Task: estimate the r2SCAN+rVV10 result for the band of the antisymmetric C-H stretch of CH3 bonded to Si (6 modes per cell) at the reacting site after the step O-H* + SiMe3(NMe2) → O-SiMe3* + HNMe2 on α-quartz SiO₂(10-10) surface with 7.6 vicinal silanols/nm² (simulation cell of 1.3 nm²) (remark: the product may have lower forms).
Answer: mean length of the stretching bonds 1.093 Å and Cartesian force constant between the bond's two atoms (along the bond) 30.3 eV/Å²